DFT results

Formula & Symmetry & Case & Functional & Result \\
\hline
AgIn(SO₄)₂ & R3̄ & - & r2SCAN meta-GGA & distance to the next valence band 0.00 eV \\
ZrV₄W & F4̄3m & - & r2SCAN meta-GGA & net spin moment (with spin-orbit coupling) 0.54 μB per formula unit \\
Mg₂CoNb₂O₈ & C2/c & - & r2SCAN+U & effective density of valence states at 300 K 2.2e+20 per cm³; distance to the next valence band of its spin 0.06 eV; distance to the valence top of the other spin 0.25 eV \\
hexagonal close-packed technetium & - & - & r2SCAN meta-GGA & absorption of a small sphere in water (400 to 700 nm) 7.7 μm²/μm³; absorption of a small sphere in water (700 to 1350 nm) 3.0 μm²/μm³ \\
Y2Zr3Rh2 & C2/m & - & r2SCAN meta-GGA & colour CIELAB (L*) 79; colour CIELAB (a*) 1; colour CIELAB (b*) 6; colour CIELAB (C*) 6 \\
TiAl₅ & Cmmm & - & r2SCAN meta-GGA & absorption of a small sphere in water (400 to 700 nm) 9.1 μm²/μm³; absorption of a small sphere in water (700 to 1350 nm) 3.4 μm²/μm³ \\
RbYZnSe₃ & Cmcm & - & r2SCAN+rVV10 & energy above hull 0.0 meV/atom; cohesive energy 4.14 eV/atom; density 4.71 g/cm³ \\
Y₃CoGe₇ & Amm2 & - & r2SCAN meta-GGA & colour CIELAB (L*) 81; colour CIELAB (a*) 0.00; colour CIELAB (b*) 1; colour CIELAB (C*) 1 \\
Y₂SeS₂ & Immm & - & r2SCAN+rVV10 & bulk over shear modulus 2.00; longitudinal sound speed 4.89 km/s; transverse sound speed 2.68 km/s; mean sound speed 2.99 km/s; Debye temperature 296 K; minimum lattice thermal conductivity 0.63 W/(m K) \\
Cs₂LiNiBr₆ & P3̄m1 & - & r2SCAN+U+rVV10 & plasma frequency 1.09 eV; rms Fermi velocity 2.29 ×10⁵ m/s; resistivity times mean free path 99.5 ×10⁻¹⁶ Ω m²; lowest plasma frequency 0.21 eV; highest plasma frequency 1.32 eV; resistivity times mean free path along best axis 67.6 ×10⁻¹⁶ Ω m² \\
La4Bi2PTe & P2/m & - & r2SCAN+rVV10 & states at the Fermi level per eV per atom of its element (La 5d) 0.45; states at the Fermi level per eV per atom of its element (La 4f) 0.071; states at the Fermi level per eV per atom of its element (Bi 6s) 0.001; states at the Fermi level per eV per atom of its element (Bi 6p) 0.092; states at the Fermi level per eV per atom of its element (P 3p) 0.059; states at the Fermi level per eV per atom of its element (Te 5s) 0.003 \\
ScIr4B & P6/mmm & 193Ir Mössbauer spectrum & r2SCAN meta-GGA & mean isomer shift against Ir metal 0.44 mm/s \\